| Formula | Space group | Method | ε_inf | Lowest zone-center optical phonon frequency [cm-1] | Frequency of the highest optical mode at the Γ point (LO–TO splitting included) [cm-1] |
|---|---|---|---|---|---|
| LiGaSi2Se6 | No. 9 | HSEsol | 5.37 | 41 | 504 |
| TlBiF4 | No. 11 | PBE0 | 3.28 | -60 | 404 |